Q: What does optB88-vdW//r2SCAN+rVV10 give for the reaction O-H* + Cu(dmap)2 → O-Cu(dmap)* + Hdmap (Cu(dmap)2 = bis(1-dimethylamino-2-propoxo)copper) on methylated amorphous SiO2 (a model of SiOCH), with 2.8 Si-CH3 and 1.4 OH per nm² (1.45 nm² cell) (remark: not checked against measurements; one patch of a glass that a learned potential made; the slab may have a lower form)?
A: The reaction energy (from the separated reactants to the adsorbed products) is -1.37 eV, the reaction energy (from the separated reactants to the separated products) is -0.16 eV and the desorption energy of the gaseous product is 1.20 eV.

Q: What does RPBE//r2SCAN+rVV10 give for H2O adsorbed on a full inhibitor layer of methanethiol (bound by MeSH → CH3S* + ½ H2; 6.3 per nm²) on Ru(0001) (clean surface) (lateral cell area: 1.57 nm²) (remark: r2SCAN+rVV10 missed its lab check on layers' densities and losses)?
A: The molecular adsorption energy (negative if bound) is -0.02 eV.

Task: estimate the rev-vdW-DF2//r2SCAN+rVV10 result for the reaction Mo(CO)6 → Mo(CO)6* (between the inhibitors) at a full inhibitor layer of iodoethane (bound by EtI → C2H5* + I*; 2.6 per nm²) on Mo(110) (clean surface) (lateral cell area: 1.54 nm²) (remark: not checked against measurements; the inhibitors move aside, over an unknown barrier; the top is only an upper limit; the top may be a constrained point on the way into the layer).
Answer: transition-state energy (relative to the separated reactants) -0.06 eV and activation barrier (from the adsorbed state) 0.33 eV

Task: estimate the transition-state theory on rev-vdW-DF2//r2SCAN+rVV10 result for tris(cyclopentadienyl)lanthanum adsorbed on a full inhibitor layer of butanethiol (bound by BuSH + OH* → C4H9S* + H2O; 3.3 per nm²) on amorphous HfO<sub>2</sub> film surface with an areal OH density of 6.7/nm² (lateral cell area: 1.19 nm²) (remark: not checked against measurements; one patch of a glass that a learned potential made; with estimated vibrations).
Answer: Arrhenius activation energy of molecular desorption (250 °C) 0.95 eV, log10 of the rate constant of molecular desorption in s⁻¹ (150 °C) 7.7, log10 of the rate constant of molecular desorption in s⁻¹ (250 °C) 9.9 and log10 of the rate constant of molecular desorption in s⁻¹ (350 °C) 11.4

Q: What does transition-state theory on HSE06-D3(BJ)//r2SCAN+rVV10 give for the reaction [C2H5O]* + Mo(NtBu)2(NMe2)2 → NMe2* + [C2H5O]Mo(NtBu)2(NMe2) (Mo(NtBu)2(NMe2)2 = bis(tert-butylimido)bis(dimethylamido)molybdenum) at a full inhibitor layer of ethanol (bound by EtOH + OH* → C2H5O* + H2O; 5.4 per nm²), less one molecule per cell, on amorphous Al<sub>2</sub>O<sub>3</sub> film surface with an areal OH density of 7.2/nm² (lateral cell area 1.11 nm², under 10 Pa of gas) (remark: not checked against measurements; crowded by its periodic images; from a constrained structure, not a true saddle; in the adsorbed product the ligand only bridges to the surface; one patch of a glass that a learned potential made; the constraint may raise the top; the slab has a lower form; with estimated vibrations)?
A: The log10 of the net rate per site in s⁻¹, ignoring competing reactions (150 °C) is -17.7, the log10 of the net rate per site in s⁻¹, ignoring competing reactions (250 °C) is -15.4 and the log10 of the net rate per site in s⁻¹, ignoring competing reactions (350 °C) is -13.8.

Q: What does HSE06-D3(BJ)//r2SCAN+rVV10 give for H2 adsorbed on Cu<sub>2</sub>O(100) terminated by 5.6 bridging OH per nm² (native Cu oxide model) with the chemisorbed product of MoOF<sub>4</sub> at O-H*, namely O-MoOF<sub>3</sub>*, after HF is eliminated (lateral cell area: 1.43 nm²) (remark: not checked against measurements; its electronic state is in doubt; the precursor's own reaction is doubtful)?
A: The molecular adsorption energy (negative if bound) is -0.11 eV.

Q: What does transition-state theory on optB88-vdW//r2SCAN+rVV10 give for the reaction Hf(MeCp)2Me2 → C14H19Hf* + H* (by C-H scission; Hf(MeCp)2Me2 = dimethylbis(methylcyclopentadienyl)hafnium) at a full inhibitor layer of acetic acid (bound by AcOH → C2H3O2* + ½ H2; 7.4 per nm²), less one molecule per cell, on bare W(110) (1.48 nm² cell, gas at 10 Pa) (remark: not checked against measurements; a product has no bond to the surface, and might desorb; assumes that the H is carried off; its electronic state is in doubt; with estimated vibrations)?
A: The log10 of the net rate per site in s⁻¹, ignoring competing reactions (150 °C) is -24.2, the log10 of the net rate per site in s⁻¹, ignoring competing reactions (250 °C) is -20.2 and the log10 of the net rate per site in s⁻¹, ignoring competing reactions (350 °C) is -17.5.

Task: estimate the r2SCAN+rVV10 result for (cyclopentadienyl)tris(dimethylamido)zirconium adsorbed on a full inhibitor layer of butanethiol (bound by BuSH → C4H9S* + ½ H2; 5.6 per nm²) on pristine (100) surface of TiN (lateral cell area: 1.78 nm²) (remark: not checked against measurements; the reference layer relaxed to a lower form).
Answer: molecular adsorption energy (negative if bound) -0.55 eV

Task: estimate the transition-state theory on r2SCAN+rVV10 result for the reaction [C8H18O3P]* + Ru(tmm)(CO)3 → [C8H18O3P]Ru(tmm)(CO)2* + CO (Ru(tmm)(CO)3 = tricarbonyl(trimethylenemethane)ruthenium) at a full inhibitor layer of octylphosphonic acid (bound by OctPO3H2 → PC8H18O3* + ½ H2; 5.4 per nm²), less one molecule per cell, on Cu(111) (clean surface) (lateral cell area 1.48 nm², under 10 Pa of gas) (remark: not checked against measurements; from a constrained structure, not a true saddle; its electronic state is in doubt; the final products' energy is unknown; the reference layer relaxed to a lower form; with estimated vibrations).
Answer: log10 of the net rate per site in s⁻¹, ignoring competing reactions (150 °C) -42.3, log10 of the net rate per site in s⁻¹, ignoring competing reactions (250 °C) -34.4 and log10 of the net rate per site in s⁻¹, ignoring competing reactions (350 °C) -29.1

Task: estimate the transition-state theory on HSE06-D3(BJ)//r2SCAN+rVV10 result for H2 adsorbed on amorphous MoO3 with 4.1 OH per nm² (a model of molybdenum's native oxide), carrying the product of O-H* + Ru(tmm)(CO)3 → O-Ru(CO)3(tmm·H)* (lateral cell area: 1.46 nm²) (remark: not checked against measurements; one patch of a glass that a learned potential made).
Answer: Arrhenius activation energy of molecular desorption (250 °C) 0.13 eV, log10 of the rate constant of molecular desorption in s⁻¹ (150 °C) 10.9, log10 of the rate constant of molecular desorption in s⁻¹ (250 °C) 11.2, log10 of the rate constant of molecular desorption in s⁻¹ (350 °C) 11.4 and log10 of the rate constant of molecular desorption in s⁻¹ (450 °C) 11.5

Task: estimate the transition-state theory on ωB97M-V//r2SCAN+rVV10 result for the reaction Si3H8 → SiH(SiH3)2* + H* on Si<sub>0.5</sub>Ge<sub>0.5</sub>(100)(2×1) at 1 ML Cl coverage (one Cl on each dimer atom) (lateral cell area 1.22 nm², under 10 Pa of gas) (remark: r2SCAN+rVV10 missed its lab check on sticking probabilities; one random arrangement of the alloy; with estimated vibrations).
Answer: log10 of the rate constant of the reaction from the adsorbed state in s⁻¹ (250 °C) -6.5

Q: What does transition-state theory on optB88-vdW//r2SCAN+rVV10 (no better than guessing on published processes) give for the initial uptake of bis(2,4-dimethylpentadienyl)ruthenium with no inhibitor on NH<sub>2</sub>/NH-terminated a-Si<sub>3</sub>N<sub>4</sub> (4.3 and 4.3 nm⁻², respectively) versus OH-terminated a-SiO<sub>2</sub> (4.1 nm⁻²) (p<sub>precursor</sub> = 10 Pa) (remark: r2SCAN+rVV10 missed its lab check on sticking probabilities; first steps on ideal surfaces, not a film's selectivity; one patch of a glass that a learned potential made; the slab has a lower form; this approach missed its lab check on selectivity; uptake on Si3N4 may be too high; uptake on SiO2 is rough)?
A: The log10 of the uptake rate on Si3N4 over that on SiO2 (250 °C) is -2.0 and the log10 of the uptake rate on Si3N4 over that on SiO2 (350 °C) is -2.2.

Task: estimate the transition-state theory on ωB97M-V//r2SCAN+rVV10 result for the reaction [C8H17O3P]H* + Ru(EtCp)2 → [C8H17O3P]Ru(EtCp)* + EtCpH (Ru(EtCp)2 = bis(ethylcyclopentadienyl)ruthenium) at a full inhibitor layer of octylphosphonic acid (bound by OctPO3H2 + NH2* → PC8H18O3* + NH3; 4.3 per nm²), less one molecule per cell, on amorphous Si<sub>3</sub>N<sub>4</sub> with surface densities of 4.3 NH<sub>2</sub> and 4.3 NH per nm² (lateral cell area 1.16 nm², under 10 Pa of gas) (remark: not checked against measurements; its edge-sharing tetrahedra may be unusually reactive; one patch of a glass that a learned potential made; the reference layer relaxed to a lower form; the separated products may be too high; the slab has a lower form; with estimated vibrations).
Answer: Arrhenius activation energy of desorption of the gaseous product (250 °C) 1.95 eV and log10 of the rate constant of desorption of the gaseous product in s⁻¹ (250 °C) -0.2

Task: estimate the transition-state theory on optB88-vdW//r2SCAN+rVV10 result for tetrakis(dimethylamido)hafnium adsorbed on bare cubic TaN(100), distorted (1.54 nm² cell, gas at 10 Pa) (remark: not checked against measurements; a structure isn't fully relaxed; includes a rearrangement of the surface; its electronic state is in doubt; the ideal slab's distortion is peculiar to this cell).
Answer: log10 of the equilibrium fractional coverage by the intact molecule, ignoring reactions (250 °C) 0.0

Q: What does rev-vdW-DF2//r2SCAN+rVV10 give for the reaction [C6H5N]H* + Hf(NMe2)4 → [C6H5N]Hf(NMe2)3* + HNMe2 (Hf(NMe2)4 = tetrakis(dimethylamido)hafnium) at a full inhibitor layer of aniline (bound by aniline → C6H6N* + ½ H2; 3.0 per nm²) on bare Rh(111) (0.99 nm² cell) (remark: not checked against measurements; its electronic state is in doubt; r2SCAN+rVV10's magnetism here may be an artefact)?
A: The transition-state energy (relative to the separated reactants) is -0.20 eV, the activation barrier (from the adsorbed state) is 0.75 eV, the reaction energy (from the separated reactants to the adsorbed products) is -0.88 eV and the reaction energy (from the separated reactants to the separated products) is -0.28 eV.

Task: estimate the r2SCAN+rVV10 result for the reaction Ru(EtCp)* + H2 → RuH* + EtCpH on a-Ta<sub>2</sub>O<sub>5</sub>/O-Ru(EtCp)* with 4.7 OH nm⁻², formed via O-H* + Ru(EtCp)(dmpd) → O-Ru(EtCp)* + Hdmpd (lateral cell area: 1.27 nm²) (remark: not checked against measurements; a structure isn't fully relaxed; one patch of a glass that a learned potential made; the precursor's own reaction is doubtful; the slab has a lower form).
Answer: reaction energy (from the separated reactants to the separated products) 4.11 eV

Task: estimate the transition-state theory on r2SCAN+rVV10 result for bis(cyclopentadienyl)ruthenium adsorbed on Co(0001) (clean surface) (lateral cell area: 0.84 nm²) (remark: crowded by its periodic images; the adsorbed molecule has a nearly broken bond).
Answer: Arrhenius activation energy of molecular desorption (250 °C) 1.53 eV, log10 of the prefactor of molecular desorption in s⁻¹ (250 °C) 16.0, log10 of the rate constant of molecular desorption in s⁻¹ (150 °C) -2.3, log10 of the rate constant of molecular desorption in s⁻¹ (250 °C) 1.2, log10 of the rate constant of molecular desorption in s⁻¹ (350 °C) 3.6 and log10 of the rate constant of molecular desorption in s⁻¹ (450 °C) 5.2